We ran RPBE ΔSCF on r²SCAN+rVV10 geometries on a surface Co atom (bonded to 7 Si, and to Si of the adsorbate; 0.5 Å below the adsorbate-free surface's top heavy atom) beside intact adsorbed SiCl2 on adsorbate-free CoSi2(111) cut to expose an intact Si-Co-Si sandwich layer (coverage 0.91 per nm²) (remark: its lab check passed, but had no case like this; its calibration, in a metal, may not carry over) and found that its BE(Co 2p3/2) relative to the Fermi edge with single-line experimental calibration is 778.60 eV.
When a surface Co atom (bonded to 9 Co, and to Cl and Hf of the adsorbate; 0.1 Å above the adsorbate-free surface's top heavy atom) beside the adsorbed product of the step HfCl4 → HfCl3* + Cl* on uncovered (0001) face of cobalt (coverage 1.19 per nm²) is calculated with PBEsol ΔSCF on r²SCAN+rVV10 geometries (remark: its lab check passed, but had no case like this; its calibration, in a metal, may not carry over; the product may have lower forms; about the mean of a spin-split line), the BE(Co 2p3/2) relative to the Fermi edge with single-line experimental calibration is 778.18 eV.